Calculated properties

| Crystal | Case | Theory | Remark | Initial-state O 1s binding-energy shift (relative to its element's mean in the defect-free film) [eV] | Initial-state O 1s binding-energy shift (relative to the same atom without the defect) [eV] |
|---|---|---|---|---|---|
| amorphous InZnO_x (In/Zn = 1/2) | O atom (bonded to 1 In and 3 Zn; 3.56 Å from the defect) at an O vacancy (charge 0; the missing O was bonded to 2 In and 2 Zn; nearest metals In at 1.7 Å, Zn at 2.1 Å, Zn at 2.4 Å, In at 2.6 Å and Zn at 3.2 Å) | r2SCAN | not checked against measurements; a learned potential made the glass; it may ionize in a larger cell; with the core hole its sign may differ | -0.17 | 0.05 |